Computed values

PET-MAD-S 1.6 (machine-learned potential) gives Al8AsP3Sb4 (I-4m2) a bulk modulus of 62 GPa.

GGA-PBE gives the (100) surface of Mg2SnO4 (Pbam) (10.4 Å film) a conduction band minimum below the vacuum level of 4.77 eV.

GGA-PBEsol gives trigonal nickel aluminum germanide Ni9Al2Ge (P-3m1, #164) a maximum site-projected spin moment of 0.179 μ_B.

GGA-PBEsol gives orthorhombic HfSi3O8 (Immm, #71) (remark: doubtful: the cell and its end members may not have kept one structure) a ΔH_mix relative to SiO2 (P42/mnm) and HfO2 (P42/mnm) of 156.5 meV per atom.